Calculations on GeHf3O8 (I-42m) with r²SCAN, of the electrons alone, at long wavelengths yield a birefringence of 0.078 and a refractive index of 2.126.
With r2SCAN meta-GGA, we obtain for the (211) surface of BTaW (P4/mbm) (remark: perhaps lowered by a distortion) a surface energy of 3.4 J/m².
Calculations on the (21-1) surface of ZrW4O12 (P21/c) (another cut) with r²SCAN+rVV10 yield a surface energy of 1.0 J/m².
With r2SCAN meta-GGA, we obtain for BaSb2O6 (Cmcm) a lattice thermal conductivity in its best direction at 300 K by the Boltzmann equation in r2SCAN of 9.00 W/(m K).